1. monoclinic ordered AgGaTe0.5S1.5 (C2), gallium-on-silver antisite defect: r²SCAN with HSE06 band edges (remark: further charges may be stable) emission FWHM at 300 K for hole capture in charge state 0 0.37 eV